Relaxed structures from a DFT study of these cases:
- an S vacancy with added 2 H near the interface of amorphous Al2O3 on monolayer MoS2
- an S vacancy near the interface of amorphous Al2O3 on monolayer MoS2

They can include metastable forms and reference structures, such as a clean host or a free molecule. Learned potentials proposed many of the starting structures, and made any amorphous part.

A periodic cell (Al60H10Mo16O94S31, charge -2), relaxed in r2SCAN+rVV10:
211
Lattice="12.6898 0 0 0 10.9897 0 0 0 19.6064" pbc="T T T"
S 3.677 1.727 1.522
S 6.852 1.754 1.531
S 10.02 1.755 1.546
S 2.076 4.432 1.488
S 5.26 4.471 1.502
S 8.425 4.498 1.534
S 11.605 4.499 1.525
S 3.668 7.217 1.489
S 0.451 7.277 1.466
S 6.873 7.259 1.511
S 9.998 7.26 1.529
S 2.081 9.983 1.514
S 5.309 10.001 1.492
S 8.448 10.007 1.528
S 0.475 1.735 1.61
S 11.568 9.995 1.559
Mo 2.023 6.294 3.011
Mo 5.282 6.331 3.013
Mo 3.719 9.069 2.995
Mo 2.098 0.806 3.086
Mo 5.268 0.821 3.073
Mo 8.432 0.838 3.095
Mo 11.589 0.822 3.12
Mo 0.501 3.587 3.103
Mo 3.674 3.567 3.068
Mo 6.832 3.582 3.085
Mo 10.021 3.597 3.09
Mo 8.426 6.334 3.083
Mo 11.601 6.348 3.062
Mo 0.488 9.063 3.075
Mo 6.872 9.085 3.071
Mo 10.008 9.085 3.108
H 4.351 7.637 3.999
H 3.025 6.846 4.245
S 3.682 1.731 4.618
S 10.014 1.769 4.649
S 2.107 4.524 4.621
S 8.42 4.501 4.643
S 11.609 4.538 4.62
S 5.222 4.552 4.622
S 0.525 7.234 4.62
S 6.812 7.24 4.635
S 10.017 7.245 4.644
S 2.143 9.892 4.588
S 5.247 9.96 4.619
S 0.512 1.737 4.661
S 6.833 1.751 4.652
S 8.422 9.998 4.659
S 11.613 9.974 4.663
H 2.044 10.692 6.551
H 8.315 6.99 6.758
H 8.841 1.558 6.92
H 3.167 2.288 7.286
O 11.362 3.47 7.304
O 2.213 2.617 7.368
O 2.219 10.909 7.487
O 11.642 6.509 7.73
O 8.511 6.884 7.705
O 10.525 9.108 7.72
O 12.273 0.624 7.823
O 9.32 1.518 7.753
O 4.709 2.046 7.798
O 0.714 8.864 7.888
Al 11.074 1.956 8.013
O 6.677 4.547 8.024
O 3.901 4.814 8.043
O 1.071 5.313 8.056
Al 1.255 1.323 8.24
Al 12.008 4.8 8.152
Al 10.223 7.494 8.186
Al 11.973 9.857 8.229
Al 0.724 7.103 8.281
O 2.722 7.568 8.302
Al 5.277 3.607 8.382
Al 2.271 4.09 8.38
Al 2.464 9.363 8.447
O 4.556 9.906 8.408
Al 7.131 6.074 8.599
O 5.629 7.144 8.563
Al 5.176 0.611 8.673
Al 3.976 6.431 8.732
O 6.836 1.079 9.143
O 0.467 2.735 9.249
Al 5.521 8.738 9.338
Al 8.582 1.415 9.401
O 2.272 1.098 9.691
O 10.66 1.918 9.771
O 11.573 4.711 9.886
O 10.102 7.149 9.897
O 0.214 7.265 10.006
O 12.017 9.921 10.035
O 2.692 3.805 10.074
O 5.286 3.42 10.195
O 6.87 9.335 10.245
O 2.131 9.64 10.227
O 9.306 10.972 10.172
O 7.58 6.184 10.317
O 4.834 0.564 10.482
O 3.736 6.166 10.497
Al 1.688 2.495 10.615
O 8.014 2.559 10.653
Al 11.806 3.05 10.651
Al 11.525 6.293 10.734
Al 11.06 0.249 10.78
O 4.626 8.584 10.849
Al 3.109 0.143 10.921
Al 6.204 1.924 10.851
Al 0.548 8.805 10.897
Al 4.027 4.465 11.095
Al 8.198 10.058 11.121
Al 8.942 7.098 11.313
O 12.477 1.173 11.383
Al 3.415 7.563 11.598
Al 5.602 9.939 11.734
O 0.564 3.3 11.817
Al 6.834 5.591 11.794
O 9.165 8.788 11.843
O 7.028 0.162 12.003
O 10.584 3.426 12.044
O 2.559 1.666 12.105
Al 8.843 3.106 12.073
O 10.224 6.142 12.089
O 1.754 7.914 12.114
O 5.306 4.973 12.325
O 12.565 5.697 12.268
O 12.055 8.421 12.342
O 3.883 10.345 12.389
O 10.56 10.799 12.512
O 5.837 2.277 12.625
O 2.898 4.356 12.602
O 7.702 4.295 12.677
O 7.748 6.773 12.745
Al 0.689 1.603 12.858
Al 10.543 9.094 13.045
Al 1.029 4.447 13.098
Al 10.958 4.867 13.079
Al 0.472 7.16 13.138
O 8.788 1.787 13.211
O 6.196 9.007 13.167
O 4.023 7.139 13.251
Al 7.055 1.235 13.62
Al 3.198 2.7 13.623
O 1.352 0.033 13.676
Al 10.297 1.05 13.707
Al 6.043 3.804 13.732
Al 3.096 10.794 13.833
Al 3.465 5.576 13.965
O 11.979 1.552 14.09
O 1.467 2.852 14.133
Al 8.125 5.686 14.093
O 1.608 5.867 14.129
Al 4.913 8.367 14.157
O 12.196 4.341 14.323
O 9.642 4.737 14.303
O 4.289 3.886 14.534
O 9.457 8.612 14.475
O 3.72 1.252 14.614
O 12.141 7.143 14.681
O 6.848 2.593 14.825
O 6.567 5.237 14.786
Al 7.492 9.129 14.757
O 6.947 10.885 14.803
O 3.655 9.477 14.892
O 11.678 9.75 14.904
Al 0.25 10.936 15.043
O 9.765 0.439 15.224
Al 12.583 2.812 15.394
O 6.032 8.248 15.496
Al 0.045 5.626 15.682
O 3.763 6.002 15.697
O 8.466 6.525 15.716
Al 10.101 7.129 15.789
Al 9.885 4.334 16.045
Al 12.549 8.364 15.997
Al 10.045 9.805 16.029
O 1.179 9.58 16.054
O 0.518 1.258 16.231
O 10.797 2.814 16.25
Al 4.086 1.392 16.364
Al 4.266 4.408 16.429
O 10.994 5.665 16.392
O 8.26 9.607 16.423
O 0.658 4.099 16.512
Al 2.887 9.515 16.481
Al 6.977 2.73 16.594
Al 7.051 5.471 16.572
Al 9.841 1.39 16.703
O 0.988 6.957 16.654
Al 7.07 10.988 16.656
O 3.301 2.906 16.767
O 8.303 4.103 16.773
O 10.905 8.342 16.771
O 5.731 1.283 16.864
O 5.85 4.07 17.019
Al 2.704 6.633 16.995
O 8.147 1.426 17.148
O 3.008 0.169 17.164
Al 5.58 8.068 17.191
O 3.651 8.149 17.305
O 10.578 10.975 17.476
Al 1.968 3.726 17.604
O 6.301 6.62 17.649
Al 1.368 0.754 17.671
O 5.968 9.763 17.706
O 2.952 5.135 17.866
H 11.343 10.806 18.063
H 5.601 10.125 18.526
O 0.362 10.65 18.522
O 1.503 2.311 18.564
H 1.052 2.292 19.443
H 0.599 10.24 19.359

A periodic cell (Al60H10Mo16O94S31, charge -2), relaxed in r2SCAN+rVV10:
211
Lattice="12.6898 0 0 0 10.9897 0 0 0 19.6064" pbc="T T T"
S 3.652 1.727 1.517
S 6.826 1.733 1.527
S 9.986 1.756 1.543
S 5.239 4.428 1.48
S 2.057 4.475 1.505
S 8.404 4.497 1.532
S 11.583 4.5 1.524
S 3.679 7.216 1.485
S 0.432 7.27 1.477
S 6.855 7.265 1.498
S 9.979 7.258 1.531
S 2.042 9.986 1.511
S 5.273 9.994 1.487
S 8.403 9.995 1.537
S 11.522 10.005 1.543
S 0.447 1.754 1.604
Mo 5.283 6.26 3.032
Mo 2.026 6.367 2.987
Mo 3.667 9.069 2.99
Mo 2.066 0.821 3.077
Mo 5.239 0.807 3.072
Mo 8.399 0.83 3.095
Mo 11.558 0.83 3.113
Mo 0.483 3.603 3.1
Mo 3.659 3.566 3.066
Mo 6.815 3.56 3.082
Mo 9.996 3.596 3.089
Mo 8.401 6.334 3.082
Mo 11.58 6.344 3.065
Mo 0.429 9.072 3.058
Mo 6.818 9.076 3.083
Mo 9.976 9.086 3.106
H 2.975 7.618 3.979
H 4.251 6.763 4.263
S 3.655 1.728 4.614
S 9.984 1.768 4.646
S 5.224 4.485 4.629
S 8.399 4.498 4.641
S 11.588 4.537 4.621
S 2.105 4.588 4.605
S 0.506 7.245 4.619
S 6.786 7.233 4.635
S 9.992 7.245 4.644
S 2.087 9.928 4.573
S 5.189 9.921 4.629
S 6.805 1.732 4.651
S 0.486 1.752 4.655
S 8.387 9.991 4.66
S 11.578 9.984 4.656
H 2.042 10.707 6.549
H 8.319 7.003 6.758
H 8.845 1.574 6.92
H 3.164 2.303 7.281
O 11.36 3.484 7.306
O 2.21 2.633 7.365
O 2.22 10.923 7.485
O 11.641 6.523 7.731
O 8.511 6.899 7.706
O 10.525 9.122 7.72
O 12.273 0.639 7.823
O 9.321 1.53 7.755
O 4.708 2.062 7.797
O 0.714 8.88 7.888
Al 11.075 1.971 8.016
O 6.676 4.562 8.022
O 3.901 4.83 8.042
O 1.07 5.328 8.058
Al 1.255 1.337 8.239
Al 12.008 4.815 8.153
Al 10.222 7.508 8.187
Al 11.972 9.872 8.23
Al 0.723 7.119 8.281
O 2.721 7.583 8.302
Al 5.276 3.622 8.382
Al 2.271 4.106 8.379
Al 2.465 9.379 8.447
O 4.553 9.921 8.41
Al 7.129 6.089 8.598
O 5.628 7.159 8.564
Al 5.174 0.627 8.673
Al 3.974 6.446 8.732
O 6.834 1.094 9.142
O 0.465 2.749 9.248
Al 5.52 8.753 9.338
Al 8.581 1.429 9.401
O 2.272 1.113 9.69
O 10.659 1.932 9.773
O 11.572 4.726 9.887
O 10.101 7.164 9.898
O 0.214 7.28 10.006
O 12.016 9.936 10.036
O 2.691 3.819 10.072
O 5.286 3.435 10.194
O 6.869 9.35 10.245
O 2.13 9.655 10.228
O 9.305 10.986 10.173
O 7.579 6.198 10.317
O 4.833 0.58 10.482
O 3.734 6.181 10.497
Al 1.687 2.51 10.614
O 8.013 2.573 10.653
Al 11.805 3.065 10.653
Al 11.524 6.308 10.735
Al 11.059 0.263 10.781
O 4.626 8.598 10.85
Al 3.108 0.159 10.921
Al 6.202 1.939 10.851
Al 0.548 8.82 10.897
Al 4.026 4.479 11.095
Al 8.197 10.073 11.121
Al 8.941 7.112 11.314
O 12.476 1.189 11.384
Al 3.414 7.578 11.598
Al 5.601 9.953 11.736
O 0.564 3.315 11.817
Al 6.832 5.606 11.794
O 9.163 8.802 11.843
O 7.027 0.177 12.004
O 10.583 3.442 12.045
O 2.558 1.681 12.104
Al 8.842 3.121 12.073
O 10.224 6.158 12.091
O 1.754 7.93 12.115
O 5.305 4.988 12.325
O 12.565 5.713 12.269
O 12.054 8.436 12.342
O 3.882 10.36 12.389
O 10.559 10.813 12.513
O 5.836 2.292 12.625
O 2.897 4.371 12.602
O 7.701 4.309 12.677
O 7.747 6.788 12.745
Al 0.688 1.618 12.858
Al 10.541 9.107 13.044
Al 1.029 4.463 13.098
Al 10.957 4.882 13.08
Al 0.471 7.176 13.138
O 8.788 1.801 13.21
O 6.196 9.022 13.168
O 4.022 7.154 13.251
Al 7.054 1.249 13.62
Al 3.197 2.715 13.622
O 1.352 0.049 13.676
Al 10.296 1.064 13.707
Al 6.043 3.819 13.732
Al 3.095 10.809 13.833
Al 3.464 5.591 13.965
O 11.978 1.567 14.09
O 1.466 2.868 14.132
Al 8.124 5.701 14.093
O 1.607 5.881 14.129
Al 4.912 8.381 14.158
O 12.195 4.357 14.323
O 9.641 4.752 14.303
O 4.288 3.901 14.534
O 9.457 8.626 14.475
O 3.719 1.267 14.614
O 12.141 7.159 14.682
O 6.848 2.608 14.825
O 6.566 5.252 14.786
Al 7.491 9.144 14.758
O 6.946 10.9 14.803
O 3.655 9.492 14.893
O 11.678 9.767 14.907
Al 0.25 10.951 15.045
O 9.764 0.454 15.224
Al 12.582 2.828 15.394
O 6.032 8.263 15.497
Al 0.045 5.642 15.682
O 3.763 6.017 15.697
O 8.464 6.541 15.716
Al 10.1 7.145 15.789
Al 9.884 4.349 16.045
Al 12.548 8.38 15.998
Al 10.045 9.82 16.03
O 1.179 9.595 16.056
O 0.518 1.275 16.232
O 10.796 2.829 16.25
Al 4.085 1.407 16.364
Al 4.265 4.424 16.429
O 10.993 5.681 16.392
O 8.26 9.622 16.423
O 0.657 4.115 16.512
Al 2.887 9.531 16.482
Al 6.976 2.745 16.594
Al 7.05 5.486 16.571
Al 7.069 0.013 16.657
Al 9.84 1.405 16.703
O 0.987 6.972 16.654
O 3.3 2.922 16.768
O 8.302 4.119 16.773
O 10.904 8.357 16.772
O 5.73 1.298 16.864
O 5.849 4.085 17.019
Al 2.703 6.649 16.995
O 8.146 1.441 17.148
O 3.007 0.185 17.165
Al 5.58 8.084 17.192
O 3.65 8.164 17.305
O 10.577 0.001 17.477
Al 1.967 3.743 17.604
O 6.3 6.635 17.649
Al 1.368 0.772 17.672
O 5.968 9.778 17.706
O 2.953 5.15 17.865
H 11.344 10.823 18.062
H 5.602 10.137 18.528
O 0.359 10.671 18.523
O 1.503 2.329 18.566
H 1.043 2.311 19.441
H 0.601 10.263 19.361

A periodic cell (Al60H10Mo16O94S31, charge -1, net moment 1 μB), relaxed in r2SCAN+rVV10:
211
Lattice="12.6898 0 0 0 10.9897 0 0 0 19.6064" pbc="T T T"
S 3.621 1.677 1.543
S 6.785 1.662 1.535
S 9.952 1.688 1.546
S 2.029 4.427 1.539
S 5.204 4.37 1.492
S 8.376 4.423 1.527
S 11.561 4.433 1.532
S 0.414 7.198 1.474
S 3.64 7.161 1.503
S 6.83 7.197 1.493
S 9.956 7.194 1.521
S 2.022 9.938 1.517
S 5.208 9.915 1.514
S 8.361 9.928 1.539
S 11.491 9.948 1.538
S 0.421 1.706 1.611
Mo 5.27 6.213 3.027
Mo 1.999 6.325 3.019
Mo 3.584 8.987 3.032
Mo 5.2 0.742 3.091
Mo 2.031 0.768 3.096
Mo 8.364 0.763 3.099
Mo 11.529 0.771 3.115
Mo 0.454 3.55 3.123
Mo 3.631 3.52 3.094
Mo 6.785 3.497 3.084
Mo 9.966 3.53 3.09
Mo 8.38 6.264 3.073
Mo 11.551 6.282 3.064
Mo 0.402 9.016 3.053
Mo 6.785 8.991 3.09
Mo 9.945 9.018 3.1
H 2.891 7.567 4.051
H 4.304 6.778 4.288
S 3.623 1.674 4.638
S 9.948 1.702 4.65
S 5.209 4.437 4.636
S 8.372 4.432 4.641
S 2.071 4.532 4.631
S 11.548 4.479 4.631
S 0.455 7.2 4.624
S 6.778 7.157 4.631
S 9.963 7.18 4.637
S 2.018 9.877 4.594
S 5.154 9.855 4.632
S 0.448 1.696 4.668
S 6.775 1.67 4.657
S 8.356 9.92 4.66
S 11.542 9.922 4.652
H 2.011 10.664 6.557
H 8.334 6.978 6.757
H 9.01 1.84 7.009
H 3.197 2.333 7.293
O 11.369 3.515 7.333
O 2.231 2.643 7.358
O 2.276 10.916 7.459
O 11.649 6.588 7.694
O 8.516 6.9 7.707
O 10.538 9.158 7.667
O 12.336 0.649 7.829
O 9.428 1.614 7.846
O 4.712 2.048 7.783
O 0.749 8.903 7.862
O 6.647 4.563 8.02
Al 11.208 2.019 8.135
O 3.858 4.8 8.1
Al 12 4.895 8.108
O 1.069 5.348 8.057
Al 1.326 1.321 8.223
Al 10.225 7.557 8.178
Al 11.993 9.88 8.212
Al 0.764 7.149 8.285
O 2.732 7.58 8.302
Al 5.25 3.614 8.395
O 4.55 9.898 8.433
Al 2.204 4.07 8.459
Al 2.514 9.383 8.455
Al 7.127 6.084 8.601
O 5.62 7.144 8.583
Al 5.156 0.617 8.684
Al 3.961 6.426 8.758
O 6.826 1.075 9.123
O 0.495 2.773 9.221
Al 8.544 1.404 9.393
Al 5.533 8.737 9.368
O 2.351 1.111 9.664
O 11.573 4.836 9.847
O 10.846 1.937 9.902
O 10.107 7.231 9.891
O 0.245 7.316 10
O 12.019 9.91 10.003
O 2.636 3.777 10.148
O 9.36 0.041 10.168
O 5.26 3.402 10.196
O 6.898 9.35 10.245
O 2.166 9.655 10.231
O 7.604 6.204 10.308
O 4.859 0.554 10.5
O 3.709 6.174 10.52
Al 1.628 2.405 10.645
O 8.021 2.577 10.632
Al 11.796 3.265 10.646
Al 11.535 6.406 10.741
Al 11.204 0.295 10.801
Al 3.128 0.151 10.945
Al 6.202 1.933 10.855
O 4.659 8.576 10.891
Al 0.579 8.857 10.899
Al 4.001 4.463 11.106
Al 8.238 10.103 11.098
Al 8.944 7.155 11.312
O 0.124 0.95 11.383
Al 3.428 7.568 11.634
Al 5.634 9.957 11.749
O 0.504 3.262 11.832
Al 6.844 5.619 11.78
O 9.181 8.841 11.852
O 7.061 0.184 11.999
O 10.572 3.529 12.016
O 2.614 1.683 12.134
Al 8.85 3.132 12.053
O 10.242 6.226 12.092
O 1.768 7.943 12.136
O 12.576 5.716 12.249
O 5.323 4.979 12.291
O 12.061 8.436 12.319
O 3.912 10.357 12.42
O 10.635 10.849 12.498
O 5.871 2.291 12.624
O 2.882 4.395 12.635
O 7.716 4.324 12.672
O 7.749 6.806 12.735
Al 0.748 1.561 12.902
Al 10.567 9.137 13.041
Al 1.012 4.447 13.092
Al 10.957 4.939 13.082
Al 0.468 7.183 13.133
O 8.825 1.818 13.199
O 6.217 9.031 13.187
O 4.021 7.145 13.314
Al 7.089 1.258 13.62
Al 3.214 2.718 13.617
Al 10.324 1.07 13.71
Al 6.089 3.829 13.693
O 1.416 0.049 13.77
Al 3.153 10.832 13.873
Al 3.4 5.607 14.012
O 12.005 1.57 14.081
O 1.485 2.87 14.135
Al 8.125 5.737 14.097
O 1.568 5.893 14.142
Al 4.925 8.403 14.172
O 12.192 4.359 14.307
O 9.65 4.8 14.303
O 4.34 3.899 14.492
O 9.467 8.662 14.469
O 3.75 1.303 14.655
O 12.101 7.161 14.667
O 6.885 2.628 14.82
O 6.571 5.265 14.796
Al 7.505 9.152 14.761
O 6.958 10.915 14.805
O 3.682 9.511 14.934
O 11.707 9.765 14.898
Al 0.275 10.947 15.091
O 9.78 0.45 15.216
Al 12.603 2.838 15.387
O 6.043 8.256 15.505
Al 0.066 5.65 15.668
O 8.48 6.578 15.71
O 3.664 5.9 15.799
Al 10.142 7.14 15.759
Al 9.92 4.355 16.033
Al 12.553 8.383 15.996
Al 10.045 9.815 16.027
O 1.175 9.616 16.133
O 10.815 2.828 16.231
O 0.517 1.294 16.252
Al 4.409 4.354 16.273
Al 4.093 1.443 16.41
O 11.019 5.681 16.398
O 8.261 9.635 16.432
O 0.687 4.122 16.483
Al 2.894 9.54 16.512
Al 7.031 2.762 16.589
Al 7.104 5.518 16.585
O 0.976 7.003 16.625
Al 7.079 0.029 16.654
Al 9.865 1.405 16.691
O 3.356 3.012 16.812
O 8.347 4.14 16.774
O 10.908 8.361 16.767
O 5.749 1.328 16.879
O 5.914 4.099 17.039
O 8.173 1.45 17.146
Al 2.657 6.634 17.106
O 3.014 0.212 17.197
Al 5.586 8.088 17.199
O 3.654 8.155 17.32
O 10.589 0.001 17.473
Al 1.98 3.825 17.629
Al 1.37 0.805 17.69
O 6.335 6.654 17.667
O 5.961 9.795 17.698
H 11.355 10.832 18.061
O 2.689 5.284 18.167
H 5.535 10.189 18.471
O 1.534 2.37 18.567
O 0.342 10.758 18.588
H 0.613 10.226 19.339
H 1.056 2.369 19.422

A periodic cell (Al60H10Mo16O94S31, charge -1, net moment 1 μB), relaxed in r2SCAN+rVV10:
211
Lattice="12.6898 0 0 0 10.9897 0 0 0 19.6064" pbc="T T T"
S 3.646 1.696 1.518
S 6.83 1.744 1.544
S 2.028 4.384 1.505
S 5.219 4.467 1.541
S 11.562 4.458 1.539
S 0.447 7.209 1.483
S 3.66 7.186 1.497
S 2.06 9.939 1.507
S 5.301 9.993 1.482
S 8.425 9.968 1.546
S 0.435 1.696 1.605
S 9.989 1.719 1.56
S 8.386 4.476 1.56
S 6.806 7.208 1.556
S 9.963 7.216 1.553
S 11.551 9.941 1.574
Mo 2.048 6.208 3
Mo 3.74 9.063 2.999
Mo 2.069 0.77 3.081
Mo 5.243 0.804 3.078
Mo 8.403 0.806 3.108
Mo 11.563 0.778 3.128
Mo 0.459 3.539 3.115
Mo 3.617 3.52 3.079
Mo 6.798 3.562 3.114
Mo 9.982 3.559 3.11
Mo 5.189 6.305 3.092
Mo 8.386 6.302 3.116
Mo 11.579 6.301 3.077
Mo 0.485 9.005 3.081
Mo 9.985 9.039 3.125
Mo 6.83 9.07 3.088
H 3.367 6.449 4.121
H 4.208 7.797 4.114
S 3.644 1.69 4.627
S 2.058 4.463 4.64
S 11.573 4.496 4.638
S 0.547 7.17 4.615
S 2.127 9.862 4.575
S 5.239 9.963 4.634
S 0.484 1.689 4.666
S 6.804 1.724 4.663
S 9.985 1.726 4.663
S 5.176 4.485 4.658
S 8.388 4.469 4.675
S 6.765 7.227 4.664
S 9.998 7.204 4.664
S 11.604 9.925 4.668
S 8.4 9.966 4.673
H 2.035 10.659 6.536
H 8.306 6.992 6.751
H 8.995 1.833 7
H 3.19 2.318 7.285
O 2.224 2.627 7.348
O 11.358 3.499 7.322
O 2.269 10.902 7.449
O 11.639 6.574 7.681
O 8.502 6.892 7.697
O 10.528 9.144 7.655
O 12.325 0.635 7.817
O 9.415 1.6 7.834
O 4.703 2.032 7.771
O 0.739 8.888 7.848
O 6.637 4.547 8.007
O 1.059 5.332 8.043
Al 11.195 2.003 8.121
O 3.846 4.783 8.089
Al 11.989 4.88 8.095
Al 1.316 1.306 8.21
Al 10.214 7.543 8.165
Al 11.984 9.865 8.197
Al 0.754 7.133 8.269
O 2.721 7.564 8.288
Al 5.239 3.598 8.383
Al 2.192 4.053 8.45
Al 2.502 9.366 8.441
O 4.542 9.881 8.418
Al 7.116 6.068 8.588
O 5.608 7.127 8.571
Al 5.146 0.6 8.671
Al 3.95 6.41 8.746
O 6.815 1.06 9.112
O 0.488 2.76 9.209
Al 8.533 1.388 9.382
Al 5.523 8.72 9.354
O 2.339 1.095 9.653
O 11.563 4.821 9.834
O 10.838 1.921 9.889
O 10.098 7.215 9.877
O 0.237 7.301 9.985
O 12.01 9.895 9.989
O 2.627 3.762 10.138
O 9.35 0.026 10.155
O 5.25 3.386 10.184
O 6.888 9.335 10.232
O 2.156 9.639 10.217
O 7.594 6.187 10.295
O 4.848 0.537 10.488
O 3.698 6.158 10.508
Al 1.619 2.389 10.634
O 8.011 2.562 10.619
Al 11.787 3.25 10.633
Al 11.525 6.392 10.727
Al 11.195 0.279 10.787
Al 6.192 1.917 10.843
Al 3.117 0.134 10.932
O 4.649 8.56 10.877
Al 0.569 8.841 10.884
Al 3.992 4.448 11.095
Al 8.228 10.087 11.083
Al 8.934 7.139 11.298
O 0.115 0.934 11.37
Al 3.417 7.553 11.621
Al 5.624 9.941 11.735
O 0.494 3.246 11.82
Al 6.835 5.603 11.767
O 9.171 8.824 11.837
O 7.051 0.169 11.985
Al 8.841 3.116 12.04
O 10.562 3.513 12.002
O 2.604 1.667 12.122
O 10.233 6.211 12.079
O 1.758 7.928 12.124
O 12.567 5.7 12.235
O 5.314 4.964 12.279
O 12.05 8.419 12.304
O 3.901 10.34 12.407
O 10.626 10.832 12.484
O 5.862 2.275 12.612
O 2.872 4.38 12.624
O 7.707 4.308 12.66
O 7.739 6.79 12.722
Al 0.739 1.545 12.89
Al 10.556 9.12 13.025
Al 1.002 4.431 13.079
Al 10.948 4.923 13.068
Al 0.457 7.168 13.12
O 8.816 1.802 13.185
O 6.207 9.015 13.172
O 4.01 7.129 13.302
Al 7.08 1.241 13.606
Al 3.205 2.702 13.604
Al 10.315 1.054 13.697
Al 6.081 3.812 13.68
O 1.407 0.033 13.757
Al 3.143 10.816 13.861
Al 3.389 5.592 14.001
O 11.996 1.553 14.067
O 1.476 2.854 14.122
Al 8.116 5.721 14.084
O 1.557 5.877 14.129
Al 4.916 8.388 14.158
O 12.182 4.342 14.293
O 9.641 4.784 14.29
O 4.332 3.882 14.478
O 9.458 8.647 14.454
O 3.74 1.287 14.643
O 12.089 7.145 14.654
Al 7.496 9.135 14.747
O 6.877 2.612 14.807
O 6.562 5.249 14.784
O 6.949 10.898 14.791
O 3.673 9.495 14.921
O 11.699 9.749 14.886
Al 0.266 10.931 15.079
O 9.771 0.434 15.203
Al 12.594 2.822 15.374
O 6.034 8.239 15.491
Al 0.058 5.634 15.654
O 8.473 6.562 15.697
Al 10.135 7.123 15.745
O 3.653 5.881 15.789
Al 9.912 4.338 16.02
Al 12.544 8.368 15.984
Al 10.036 9.798 16.013
O 1.166 9.6 16.121
O 0.508 1.277 16.239
O 10.807 2.812 16.218
Al 4.404 4.337 16.257
Al 4.085 1.427 16.398
O 11.011 5.664 16.384
O 8.252 9.618 16.418
O 0.679 4.106 16.469
Al 2.885 9.523 16.499
Al 7.071 0.013 16.638
Al 7.023 2.746 16.576
Al 7.097 5.502 16.573
O 0.967 6.988 16.611
Al 9.857 1.388 16.678
O 3.349 2.998 16.799
O 8.339 4.124 16.761
O 10.899 8.344 16.753
O 5.741 1.312 16.865
O 5.907 4.083 17.027
O 8.165 1.434 17.132
Al 2.647 6.618 17.096
O 3.006 0.196 17.184
Al 5.577 8.071 17.184
O 3.645 8.137 17.306
O 10.582 10.974 17.46
Al 1.972 3.809 17.614
Al 1.361 0.787 17.677
O 6.328 6.639 17.654
O 5.951 9.78 17.68
H 11.347 10.815 18.049
O 2.672 5.269 18.16
H 5.524 10.178 18.449
O 1.526 2.353 18.552
O 0.336 10.741 18.578
H 0.609 10.224 19.339
H 1.044 2.349 19.405
